Calculated properties

- Y atom dissolved interstitially in amorphous Si3N4, charge state +2, E_F at midgap, averaged over the lowest-energy site of each cell: r²SCAN+rVV10 on r²SCAN geometries (remark: not checked against measurements; a learned potential made the glass; the guest binds to a flaw of the glass in some cells; charge or spin leaves the guest in some cells; an electronic state is unsure; the glass settled further in some cells) solution energy (against bulk Y) -0.91 eV, solution energy (against a free Y atom) -5.24 eV
- Rh atom dissolved interstitially in amorphous Si3N4, charge state +3, E_F at midgap, averaged over the lowest-energy site of each cell: PBEsol on r²SCAN geometries (remark: not checked against measurements; a learned potential made the glass; charge or spin leaves the guest in some cells; the guest binds to a flaw of the glass in some cells) solution energy (against bulk Rh) 5.00 eV, solution energy (against a free Rh atom) -1.67 eV
- Nb atom dissolved interstitially in amorphous Ta4N5, relaxation started from the biggest holes in the network, averaged over sites: RPBE on r²SCAN geometries (remark: not checked against measurements; a learned potential made the glass) solution energy (against bulk Nb) -0.02 eV
- Co atom dissolved interstitially in amorphous CaMgSi2O6, charge state +2, E_F at midgap, averaged over the lowest-energy site of each cell: r²SCAN (remark: not checked against measurements; a learned potential made the glass) solution energy (against bulk Co) 1.05 eV, solution energy (against a free Co atom) -3.57 eV
- Al3Sc (Pm-3m), I_i, most stable site, I takes a site of Al and pushes that atom out, I next to 10 Al and 4 Sc, host Al displaced off the lattice sites, I taken from HI with release of H2: PBEsol on rescaled r²SCAN geometries (remark: not checked against measurements; the small cell strains the interstitial, raising its energy) solution energy (without zero-point energy) 5.25 eV, solution energy (with zero-point energy from r2SCAN) 5.26 eV
- a-Si3N4, one H2 molecule, lowest-energy site in one cell, centered 2.55 Å from the nearest atom of the pristine glass, shortest contact H–N 2.20 Å: rev-vdW-DF2 on r²SCAN+rVV10 geometries (remark: not checked against measurements; a learned potential made the glass; for the intact gas, which may also react with the glass) solution energy (from the free gas, negative if bound) 0.08 eV
- NiSi (Pnma), Na_Ni: PBEsol on r²SCAN geometries (remark: not checked against measurements) solution energy (against bulk Na and bulk Ni) 4.42 eV
- hydrogenated amorphous silicon nitride (SiN:H) with 20% H (modelled as Si44N62H26), one Kr atom, at one cell's lowest site, centred 2.15 Å from the nearest atom of the undisturbed glass, closest contact Kr to H 2.34 Å: rev-vdW-DF2 on r²SCAN+rVV10 geometries (remark: not checked against measurements; the glass is a bond-switching model) solution energy (from the free gas, negative if bound) 0.83 eV
- F-doped silicon oxide (SiOF) with 7 at.% F (amorphous Si36F8O68 model), one triplet O2 molecule, deepest energy well in a single cell, centered 3.15 Å from the closest atom of the undisturbed matrix, with a closest O–O contact of 3.05 Å: r²SCAN on r²SCAN+rVV10 geometries (remark: not checked against measurements; the glass is a bond-switching model; the search can miss sites where the gas takes an electron or reacts) solution energy (from the free gas, negative if bound) -0.10 eV
- TaSi2 (P6222), Ag_Ta, Δμ_i ≤ 0 and vacancy E_f ≥ 0 as the only bounds on the rich limits, no limits from other compounds: r²SCAN (remark: not checked against measurements) solution energy (Ta-rich, Ag from bulk Ag) 4.17 eV, solution energy (Si-rich, Ag from bulk Ag) 2.79 eV
- an extra Sn atom in amorphous sp²-bonded BN, charge 0, mean over cells' lowest sites: r²SCAN+rVV10 on r²SCAN geometries (remark: not checked against measurements; the glass is a bond-switching model; the guest binds to a flaw of the glass in some cells; an electronic state is unsure; the glass settled further in some cells) solution energy (against bulk Sn) 0.67 eV, solution energy (against a free Sn atom) -2.72 eV
- ruthenium interstitial in amorphous SiBCN with 8% hydrogen, in the 0 charge state, mean over the most stable site of each cell: HSE06 on r²SCAN geometries (remark: not checked against measurements; the glass is a bond-switching model; the guest binds to a flaw of the glass in some cells; the glass settled further in some cells) solution energy (against a free Ru atom) -4.89 eV
- single La atom inserted into an amorphous SiCN:H network with 39 at.% H, charge state +1, E_F at midgap, averaged over the lowest-energy site of each cell: r²SCAN+rVV10 on r²SCAN geometries (remark: not checked against measurements; the glass is a bond-switching model) solution energy (against bulk La) -1.07 eV, solution energy (against a free La atom) -5.29 eV
- an extra Ta atom in amorphous Ti47N33O20, relaxed from the largest voids, mean over sites: r²SCAN (remark: not checked against measurements; a learned potential made the glass) solution energy (against bulk Ta) 0.79 eV
- an extra Al atom in amorphous MgSiO3, charge +3, Fermi level at mid-gap, mean over cells' lowest sites: HSE06 on r²SCAN geometries (remark: not checked against measurements; a learned potential made the glass) solution energy (against a free Al atom) -6.61 eV
- an extra Pd atom in amorphous Ti42C17N41, relaxed from the largest voids, mean over sites: RPBE on r²SCAN geometries (remark: not checked against measurements; a learned potential made the glass; the glass settled further at some sites) solution energy (against bulk Pd) 0.59 eV
- NbB2 (P6/mmm), Ru_B: r²SCAN (remark: not checked against measurements; the ideal crystal is unstable in this method) solution energy (against bulk Ru and bulk B) 2.59 eV
- hydrogenated amorphous silicon carbide (SiC:H) with 42% H (modelled as Si40C44H60), one NO molecule, at one cell's lowest site, centred 2.11 Å from the nearest atom of the undisturbed glass, closest contact N to H 1.88 Å: r²SCAN on r²SCAN+rVV10 geometries (remark: not checked against measurements; the glass is a bond-switching model; the search can miss sites where the gas takes an electron or reacts) solution energy (from the free gas, negative if bound) 0.03 eV
- VN (P-6m2), Al_N: PBEsol on r²SCAN geometries (remark: not checked against measurements; a structure wasn't relaxed in its final electronic state) solution energy (against bulk Al and N2) 9.67 eV
- amorphous Si42C10O64 cell representing H-free SiOC with 9 at.% C, one He atom, lowest-energy site in one cell, centered 3.01 Å from the nearest atom of the pristine glass, shortest contact He–O 3.01 Å: r²SCAN on r²SCAN+rVV10 geometries (remark: not checked against measurements; the glass is a bond-switching model) solution energy (from the free gas, negative if bound) 0.00 eV
- isolated Cu atom dissolved in a-SiO2 (OH:Si = 1:6), charge state +1, E_F at midgap, averaged over the lowest-energy site of each cell: PBEsol on r²SCAN geometries (remark: not checked against measurements; the glass is a bond-switching model) solution energy (against bulk Cu) 1.74 eV, solution energy (against a free Cu atom) -2.33 eV
- Ta2N (P-31m), W_Ta, Δμ_i ≤ 0 and vacancy E_f ≥ 0 as the only bounds on the rich limits, no limits from other compounds: PBEsol on r²SCAN geometries (remark: not checked against measurements) solution energy (Ta-rich, W from bulk W) 1.27 eV, solution energy (N-rich, W from bulk W) -0.31 eV
- Na atom dissolved interstitially in amorphous MgAl2O4, charge state +1, E_F at midgap, averaged over the lowest-energy site of each cell: PBEsol on r²SCAN geometries (remark: not checked against measurements; a learned potential made the glass) solution energy (against bulk Na) -1.56 eV, solution energy (against a free Na atom) -2.71 eV
- Si36O75H6 model of amorphous SiO2 with a 1:6 OH-to-Si ratio, one N2 molecule, lowest-energy site in one cell, centered 3.17 Å from the nearest atom of the pristine glass, shortest contact N–O 3.05 Å: rev-vdW-DF2 on r²SCAN+rVV10 geometries (remark: not checked against measurements; the glass is a bond-switching model) solution energy (from the free gas, negative if bound) -0.27 eV